First-principles data

With r2SCAN+rVV10, we obtain for a neutral Ge vacancy (site 4 of 14) in SnGe14Si (R3m) (48-atom cell) a largest spin moment on one atom of 0.000 μB. With HSE06, we obtain for the (110) surface of Cs2NaCrF6 (Fm-3m) (12.2 Å film) a largest spin moment on one atom of 2.592 μB. Calculations on Mn3ReO6(010) (P2_1/c, monoclinic) (7.8 Å film) with PBEsol (remark: not the ground state; doubtful: the result may have an error that comes from the set-up or the analysis) yield a largest spin moment on one atom of 3.967 μB. With HSE06, we obtain for Co2BiO6(11-20) (P-31m, trigonal) (9.7 Å film) a largest spin moment on one atom of 1.343 μB. Calculations on AgMnBr3(110) (C2/m, monoclinic) (11.5 Å film) with SOGGA yield a largest spin moment on one atom of 4.422 μB. With PBEsol+SOC, we obtain for BeY3CrS7 (P6_3, hexagonal) (remark: not the ground state) a largest spin moment on one atom of 2.793 μB and a largest orbital moment on one atom, in size of 0.015 μB. With optB88-vdW, we obtain for In15RuSb16 (I-43m, cubic) (remark: doubtful: the moment doesn't fit the electron count, so bands are partly filled on this k-mesh) a largest spin moment on one atom of 0.354 μB. With PBEsol+SOC, we obtain for H4CoO2Br2 (C2/m, monoclinic) a largest spin moment on one atom of 2.482 μB and a largest orbital moment on one atom, in size of 0.198 μB. Calculations on thortveitite-type manganese(II) diarsenate(110) (15.7 Å film) with PBEsol+SOC (remark: not the ground state) yield a largest spin moment on one atom of 4.507 μB and a largest orbital moment on one atom, in size of 0.001 μB. With PBEsol, we obtain for CrIr3 (Pm-3m, cubic) a largest spin moment on one atom of 1.584 μB. Calculations on VSn2S5Se (Cm, monoclinic) with r2SCAN+D3(BJ) yield a largest spin moment on one atom of 1.244 μB. Calculations on Cs3CoCl5 (I4/mcm) with r2SCAN+rVV10 yield a largest spin moment on one atom of 2.540 μB. Experimentally, it has an ordered moment of 3.2 μB (tetragonal, for Co, neutron diffraction). With SCAN, we obtain for W_Al in yttrium monoaluminate (Pnma, orthorhombic) (1 in 8) (remark: doubtful: differences from other cells or methods may come from unequal k-meshes, smearings or other settings) a largest spin moment on one atom of 2.072 μB. Calculations on neutral Va_Se (next to 3 Mn and 1 V) in MnVSe3 (Pm, monoclinic) (30-atom cell) with r²SCAN yield a largest spin moment on one atom of 4.216 μB. Calculations on NaRuBi2O6 (P21/c) with HISS (remark: not the ground state) yield a largest spin moment on one atom of 1.907 μB. With TM, we obtain for neutral Va_Al (site 2 of 2) in Ga6Al2NP7 (Cm, monoclinic) (48-atom cell) a largest spin moment on one atom of 0.277 μB. With vdW-DF2, we obtain for CuZnF5 (C2/c, monoclinic) (remark: not the ground state; doubtful: the moment doesn't fit the electron count, so bands are partly filled on this k-mesh) a largest spin moment on one atom of 0.867 μB. With HISS, we obtain for a two-dimensional crystal of MnNi2S6 (C2/m, monoclinic) (2 layers) a largest spin moment on one atom of 3.459 μB. Calculations on a slab model of the (0001) surface of gadolinium(III) oxide (about 12 Å thick, with S for the outermost O) with LDA (VWN) yield a largest spin moment on one atom of 6.875 μB. Calculations on MgFeAlO4 (Imma, orthorhombic) with TASK yield a largest spin moment on one atom of 4.177 μB. Calculations on BaGd2PdO5(101) (P4/mbm, tetragonal) (6.5 Å film) with r²SCAN yield a largest spin moment on one atom of 6.924 μB. Calculations on a vanadium substitutional on Al in Rh2O3(II)-type aluminium oxide (6.25% V) with HSE06 (remark: doubtful) yield a largest spin moment on one atom of 1.614 μB. Calculations on Ga substituting for Mn in RbK2Mn2F7 (I4/mmm) (1 in 4) with r²SCAN (remark: not the ground state) yield a largest spin moment on one atom of 4.411 μB. Calculations on Al substituting for Co in ScCo (Pm-3m) (1 in 16) with r2SCAN+rVV10 yield a largest spin moment on one atom of 1.241 μB. With r²SCAN, we obtain for Zr_Ca (site 2 of 3) in monocalcium silicate-walstromite (1 in 6) (remark: doubtful: two programs disagree under PBEsol) a largest spin moment on one atom of 1.261 μB. With r2SCAN+rVV10, we obtain for Ru_Te in paratellurite (tellurium(IV) oxide) (1 in 8) (remark: doubtful: differences from other cells or methods may come from unequal k-meshes, smearings or other settings) a largest spin moment on one atom of 1.262 μB. Calculations on neutral Va_Hf in HfRh3B (Pm-3m, cubic) (35-atom cell) with LDA yield a largest spin moment on one atom of 0.000 μB. With PBEsol, we obtain for alpha-PbCl2-type manganous fluoride (remark: not the ground state) a largest spin moment on one atom of 4.381 μB. In the lab, MnF2 (rutile, P42/mnm) shows an ordered moment of 5 μB (for Mn). With LDA, we obtain for a neutral Na-on-La antisite (site 1 of 2) in NaLa2TaO6 (R3) (30-atom cell) (remark: doubtful: the cell, or its vacuum, may be too small for this result) a largest spin moment on one atom of 0.608 μB. With HSE06, we obtain for BaCuNiF6 (C2, monoclinic) a largest spin moment on one atom of 1.785 μB and a median energy of the optical transitions of 14.95 eV. Calculations on Mg3CoF8 (C2/m, monoclinic) with LDA+U yield a largest spin moment on one atom of 2.708 μB. Calculations on nickel(II) stannate(0001) (R-3, rhombohedral) (9.2 Å film) with WC yield a largest spin moment on one atom of 1.542 μB.